| Crystal | Space group | System | Theory | Remark | Result |
|---|---|---|---|---|---|
| K2NaInP2 | C2/c | neutral P interstitial, 24-atom cell, from the pure elements | r2SCAN | doubtful: it includes the strain energy of another functional's geometry | formation energy E_f 1.11 eV |
| MgLa2Rh4Si3 | P-4m2 | neutral La interstitial, 30-atom cell | HSE06 | - | density of electronic states g(E) within roughly 0.4 eV on either side of the Fermi level 0.381 states/eV per atom |
| GeHf6Sn2 | P-62m | (10-10)-oriented surface, 19.6 Å slab | PBEsol | - | surface energy σ 1.99 J m-2 |
| Ga2In4Se5Te | P3m1 | Ge substituting for Ga (next to 1 In and 3 Se), site fraction 1/6 | r2SCAN+D3(BJ) | doubtful: the moment doesn't fit the electron count, so bands are partly filled on this k-mesh | theoretical maximum bandgap in the neighbourhood of the Fermi energy 0.434 eV; theoretical energy gap between occupied and unoccupied states 0.000 eV |